Computed values

Rh-Al compound RhAl (space group Pm3̄m), interstitial O atom (Oᵢ), most stable position, O coordination: 2 Al, O source: O₂(g) / r2SCAN+rVV10 on rescaled r2SCAN geometries (remark: not checked against measurements) / energy of solution ΔE_sol (ZPE not included): 0.27 eV / impurity solution energy after r2SCAN zero-point correction: 0.30 eV
4H-SiC, Cd at the C position (Cd_C), at the 2b Wyckoff position with 4 Si nearest neighbours, average distance 1.88 Å / DD-RSH-CAM / ZPL position for electron capture by a center of charge +2: 1.75 eV / relaxation energy E_rel (electron capture, initial charge +2): 0.23 eV / mean phonon energy E_ph for capture of an electron by the +2 charge state: 76 meV / lower limit on the Huang–Rhys factor for electron capture by a center of charge +2: 3.1 / classical barrier for nonradiative electron capture in the +2 charge state: 2.45 eV / emission peak energy for radiative electron capture in charge state +2: 1.51 eV
Cu_i in amorphous La₂O₃, -1 charge state, Fermi level at the middle of the gap, averaged over supercells using the most stable site in each / r²SCAN (remark: not checked against measurements; a learned potential made the glass; the glass settled further in some cells) / incorporation energy with respect to bulk Cu: 2.11 eV / dissolution energy with respect to a free Cu atom: -1.78 eV
gas-phase reaction MoCl5 + SiH3OSiOSiH3 → Mo(SiCl(OSiH3)2)Cl4, second reactant: a molecular model of a twofold Si, which is a silylene; surface modeled: silica / ωB97X-D3(BJ) (remark: the new group bends back onto the metal, which a surface may not allow) / partial charge on the product's molybdenum atom (Hirshfeld scheme): 0.51 e / Si Hirshfeld charge (reaction site, product): 0.41 e
monoclinic HfO₂(1̄11) hydroxylated to 2.3 bridged and 2.3 terminal OH groups/nm², O atom (bonded to C and Si; one of 2 alike) of intact adsorbed Si(OEt)4, surface concentration Γ = 0.76 nm⁻² / HSE06 ΔSCF on r2SCAN+rVV10 geometries (remark: its lab check passed, but had no case like this) / O 1s core-level binding energy (CLBE, from the surface's pre-adsorption vacuum level, aligned to one measured peak): 536.33 eV / O 1s CLS relative to the substrate component: 1.13 eV
aqueous [Hg(OH)3]⁻, T-shaped, singlet / B3LYP-D4/C-PCM with no outer waters / r(O–H) for the most positive H: 0.970 angstrom / zero-point vibrational energy (ZPVE): 93.1 kJ/mol / Hg coordination number: 3
bond scission of adsorbed CH₂NH that gives CH₂* and NH* on the Si-terminated (101̄2) surface of TaSi₂ / rev-vdW-DF2 (remark: not checked against measurements; the surface itself rearranges) / surface reaction energy ΔE, each adsorbate in its own cell: -0.96 eV
an intermediate of the gas-phase silylation Pt(CH3)2(CO)2 + SiH4 → Pt(SiH3)(CH3)(CO)2 + CH4, singlet, whose only reacting bonds are the old Pt-C and the new Pt-Si / ωB97X-D3(BJ) / H–C distance (bond formed in the reaction): 2.49 angstrom / Mayer bond order for the hydrogen–carbon bond established in the course of the reaction: 0.06
amorphous 4:1:1 indium-gallium-zinc oxide, O atom (of a hydroxyl; neighbours In at 2.12 Å (which has 6 O), In at 2.27 Å (4 O), In at 2.48 Å (6 O); H at 0.987 Å; 0.99 Å from the defect) at interstitial H (charge -1; as a hydroxyl; nearest metals In at 2.3 Å, Zn at 2.4 Å, In at 2.5 Å, Zn at 2.5 Å and In at 2.7 Å) / HSE06 on r2SCAN geometries (remark: such values missed their lab check; a learned potential made the glass; it may ionize in a larger cell; metals trap two of the electrons, and in HSE06 such forms are almost never as stable as charge +1; the sign means little, as η is near 1) / ¹⁷O quadrupolar coupling constant C_Q: 4.40 MHz / quadrupolar asymmetry parameter η_Q: 0.96
reaction Ru(tmm)(CO)3* → Ru(CH2C(CH)CH2)(CO)3* + H* on Ru(10-15), tmm: trimethylenemethane / RPBE//rev-vdW-DF2 (remark: this method puts whole depositions too far uphill) / surface reaction energy ΔE, each adsorbate in its own cell: -0.69 eV
hydroxyl-terminated α-Al₂O₃(0001) at a bridging OH coverage of 15.3 nm⁻², O atom (in AlHO; bonded to H and Al) of the adsorbed product of the step (O)2AlMe* + H2O → (O)2Al(OH)* + CH4 (earlier: AlMe3 monomer binds at O-H and loses Me as CH4, then the grafted group loses Me as CH4 to another O-H), surface concentration Γ = 0.73 nm⁻² / HSE06 ΔSCF on r2SCAN+rVV10 geometries (remark: not checked against measurements; the product may have lower forms) / ΔE_B(O 1s) relative to O bound to 2 H in H₂O(g): -3.76 eV
otherwise Cl-covered Si(001)-2×1, reaction H2Se(g) → SeH* + H* (dissociative adsorption) at the two atoms of one dimer (bare Si and bare Si), 2.36 nm² cell / transition-state theory on r2SCAN+rVV10 (remark: this method missed its lab check on barriers) / log10(k/s⁻¹) from the adsorbed state at 400 °C: 11.8 / log10(k/s⁻¹) from the adsorbed state at 600 °C: 12.0 / log10(k/s⁻¹) from the adsorbed state at 800 °C: 12.1 / log10(k/s⁻¹) from the adsorbed state at 1000 °C: 12.2
HCOOH* → HCOO* + H* on Rh(111) already carrying 9.9 × 10¹⁴ CO/cm², in-plane cell area 1.01 nm² / rev-vdW-DF2 (remark: the barrier may be too high, as the path starts above the reactants' lowest state) / TS O···H distance (bond cleavage): 1.70 angstrom / modulus of the imaginary harmonic frequency of the transition structure on a rigid slab: 634 1/cm / total net Bader charge of the adsorbed species in the TS geometry: -0.38 e / zero-point energy correction to the forward activation energy: -0.23 eV
polar orthorhombic (Pca21) HfO2 with In on 3.12% of the cation sites and Nb on 3.12% of the cation sites, stress-free, one quasi-random Hf30InNbO64 cell, uniform polarization reversal through the tetragonal structure / HSE06 on r2SCAN+rVV10 geometries / calculated E_gap (at the transition state): 4.9 eV
atomic Cl on the stepped Mo(321) surface, 1.8 Cl atoms/nm², most stable site / rev-vdW-DF2 / height of Cl relative to the top atomic plane of the clean surface: 2.07 angstrom / shortest d(Cl–Mo): 2.45 angstrom / q_Bader(Cl): -0.58 e
α-cristobalite SiO₂(101) (4.9 single silanols per nm²) with adsorbed Al₂Cl₆, coverage 0.61 per nm², reacted: split into 2 × AlCl3 (on O), 2 Al-Cl bonds opened / ωB97M-V//r2SCAN+rVV10 (remark: the same calculation in r2SCAN+rVV10 missed its lab check; other products may be lower) / reactive adsorption energy from the gas (negative if exothermic): -1.93 eV